Calculated properties

- orthorhombic CaPd$_4$Zn$_2$ [Fmmm, no. 69]: r2SCAN meta-GGA perceptual lightness L* 81, a* -2, CIE 1976 b* coordinate 4, C* 5
- rhombohedral Al$_2$SnO(BO$_3$)$_2$ [R32, no. 155]: r2SCAN meta-GGA B 2p PDOS per atom integrated over occupied states 1.0, VBM-referenced center of mass of the occupied B 2p partial DOS -5.53 eV, O 2p PDOS per atom integrated over occupied states 5.1, VBM-referenced center of mass of the occupied O 2p partial DOS -3.58 eV
- pentlandite-type Co$_8$RuS$_8$: HSE06 hybrid DFT highest Co on-site moment magnitude within atom-centered spheres 1.92 μ_B, highest S on-site moment magnitude within atom-centered spheres 0.12 μ_B
- Ca3AgIn12 [P4/mmm]: r2SCAN meta-GGA density of states at the Fermi level 0.43 per eV per atom
- cubic Sc$_4$ON$_3$ [Pm$\bar{3}$m, no. 221]: r2SCAN meta-GGA unscreened Drude plasma energy 4.51 eV, energy of the lowest-lying plasmon 1.82 eV, energy width of the transparent range above the plasmon 0.78 eV, solar absorptance of an opaque sample 51 %, visible light transmittance of a 10 nm film 93 %, mean ε2 over 800–2500 nm (interband only, no Drude term) 3.2
- monoclinic Ca$_4$FeO$_5$ [C2/m, no. 12]: r2SCAN+U bulk modulus divided by modulus of rigidity 1.59, longitudinal elastic wave velocity (v$_l$) 7.74 km s⁻¹, transverse speed of sound 4.53 km s⁻¹, Debye sound velocity v$_D$ 5.02 km s⁻¹, θ$_{Debye}$ 635 K, lower limit of lattice thermal conductivity 1.7 W/(m K)
- cubic Fr$_2$NaLuCl$_6$ [Fm$\bar{3}$m, no. 225]: HSE06 hybrid DFT calculated bandgap 6.7 eV
- Ti5VGa6 [Immm]: r2SCAN meta-GGA vanadium electric field gradient (V$_{zz}$) 2.02 ×10²¹ V/m², η$_Q$(V) 0.59, magnitude of the V quadrupole coupling constant 2.54 MHz, highest V NQR frequency 0.525 MHz
- monoclinic AgZrTeO$_6$ [C2/c, no. 15]: HSE06 hybrid DFT calculated bandgap 1.9 eV
- tetragonal LiUO$_2$(AsO$_4$)·4H$_2$O [P4/n, no. 85]: r2SCAN+rVV10 As 4s PDOS per atom integrated over occupied states 0.6, VBM-referenced center of mass of the occupied As 4s partial DOS -8.19 eV, As 4p PDOS per atom integrated over occupied states 1.2, VBM-referenced center of mass of the occupied As 4p partial DOS -4.61 eV, O 2p PDOS per atom integrated over occupied states 4.8, VBM-referenced center of mass of the occupied O 2p partial DOS -2.56 eV
- CaCu3Ga2 [Cmcm]: r2SCAN meta-GGA Cu–Ga nearest-neighbor distance 2.44 angstrom, NN Cu–Cu separation 2.45 angstrom, Ca–Cu nearest-neighbor distance 3.07 angstrom
- rhombohedral TlYbSe$_2$ [R$\bar{3}$m, no. 166]: r2SCAN+rVV10 Yb–Se nearest-neighbor distance 2.84 angstrom, Tl–Se nearest-neighbor distance 3.24 angstrom